Computed values

ωB97M-V/SMD//B3LYP-D4 with no outer waters gives [Ni(CN)(H2O)5]+ in aqueous media (octahedral, triplet, ligand bound by 1 C; ligand, in any protonation state: cyanide) a Wiberg bond order of the Ni–C bond to the ligand of 0.40, a smallest WBI between Ni and a coordinated water molecule of 0.14 and a maximum Ni–OH₂ Wiberg bond index of 0.15.